Calculated properties

With SevenNet-0 (machine-learned potential), we obtain for SnPb2O6 (space group C2/m) an energy of formation of -1.04 eV/atom.
Calculations on rutile NbO2 (space group P42/mnm) with DFT-PBEsol yield an energy of formation of -2.65 eV/atom. When it is measured, the formation enthalpy is -2.75 eV/atom (rutile type).
With DFT-PBE, we obtain for NiEr3Si3 (space group C2/m) an energy of formation of -0.83 eV/atom.
With MACE-MPA-0 (machine-learned potential), we obtain for TaAlCr2Se6 (space group R3) an energy of formation of -0.61 eV/atom.
With DFT (LDA), we obtain for WAg4O4 (space group I4/mmm) an energy of formation of -0.85 eV/atom.
Calculations on Al9RuAgIr (space group P4mm) with DFT-r2SCAN (remark: doubtful: it includes the strain energy of another functional's geometry) yield an energy of formation of -0.27 eV/atom.
Calculations on Au2Cl3 (space group R-3c) with DFT (LDA) yield an energy of formation of -0.17 eV/atom.
With DFT-PBE, we obtain for TaW3 (space group Ama2) an energy of formation of 0.04 eV/atom.
With PET-MAD-S 1.6 (machine-learned potential), we obtain for Mo4S4SeTe3 (space group Pm) (remark: doubtful: it includes the strain energy of another functional's geometry) an energy of formation of -0.69 eV/atom.
With DFT-PBEsol, we obtain for Ga6Se7 (space group P21/m) an energy of formation of -0.43 eV/atom.
With DFT-PBE, we obtain for Be4CdS4Te (space group R3m) an energy of formation of -0.70 eV/atom.
With rSCAN, we obtain for AlScAs2 (space group R-3m) (remark: doubtful: it includes the strain energy of another functional's geometry) an energy of formation of -0.86 eV/atom.